Q: What does rev-vdW-DF2 give for HCOOH adsorbed on Rh(111) precovered with 6.0 Cl per nm² (1.01 nm² cell)?
A: The d_min(O–Rh), adsorbate O to surface Rh is 2.16 Å, the maximum O-C bond length within the adsorbate is 1.31 Å, the length of the C–H bond in the adsorbed state is 1.10 Å and the length of the O–H bond in the adsorbed state is 1.01 Å.